With SCAN, we obtain for WMoN$_{2}$ (space group #164) (remark: doubtful: it includes the strain energy of another functional's geometry) a total energy with respect to the P$\bar{6}$m2 configuration with 12% unlike-atom pairs of -3.101 meV/atom.